DFT results

crystal	case	functional	remark	dissociation energy at 0 K [eV]
gas-phase reaction MoO2Cl2⁻ → MoOCl2 + O⁻	-	ωB97M-V//ωB97X-D3(BJ)	not checked against measurements; unsure, as CCSD(T) disagrees	7.06
the gas-phase dissociation InMe2(tBu)⁻ → InMe(tBu) + CH3⁻	-	ωB97M-V//ωB97X-D3(BJ)	not checked against measurements	3.03
CF3CF2CH3⁺ → F⁺ + CH3CFCF3 in the gas phase	parent molecule: 1,1,1,2,2-pentafluoropropane	ωB97M-V//ωB97X-D3(BJ)	not checked against measurements	11.12
gas-phase dissociation PCl2(NHMe)⁻ (in loosely held pieces) → PCl(NHMe)⁻ + Cl	-	ωB97M-V//ωB97X-D3(BJ)	not checked against measurements	3.30
the gas-phase dissociation AlCl2(NHtBu)⁻ → AlCl(NHtBu)⁻ + Cl	-	ωB97M-V//ωB97X-D3(BJ)	not checked against measurements	3.94
gas-phase dissociation ZrCpCl⁺ → ZrCl + Cp⁺	-	ωB97M-V//ωB97X-D3(BJ)	not checked against measurements; a ground state's spin is unsure	7.09
gas-phase dissociation CF2BrCF2Br⁻ → CF2Br⁻ + CF2Br	parent molecule: 1,2-dibromotetrafluoroethane	ωB97M-V//ωB97X-D3(BJ)	not checked against measurements	2.69
gas-phase dissociation InBr3(thf)⁺ → InBr3⁺ + THF	thf: tetrahydrofuran	ωB97M-V//ωB97X-D3(BJ)	not checked against measurements	2.04
gas-phase dissociation B(CH2Ph)Cl2⁺ → BCl2⁺ + CH2Ph	-	ωB97M-V//ωB97X-D3(BJ)	not checked against measurements	2.62
reaction SiHFClI⁺(g) → SiHFCl⁺(g) + I(g)	-	ωB97M-V//ωB97X-D3(BJ)	not checked against measurements	1.35
LaOF⁻(g) → LaO⁻(g) + F(g)	-	ωB97M-V//ωB97X-D3(BJ)	not checked against measurements; the ion may have a lower form	5.91
gas-phase dissociation TiCpBr⁺ → TiCp⁺ + Br	-	ωB97M-V//ωB97X-D3(BJ)	not checked against measurements	3.40